Computed values

* silicon diselenide (SiSe$_2$) in I$\bar{4}$2d, #122, (110) face, thickness t = 10.6 Å: r2SCAN ionization energy 6.46 eV
* orthorhombic lanthanum lutetium oxide (001) surface, thickness t = 5.8 Å: PBE ionization energy 5.24 eV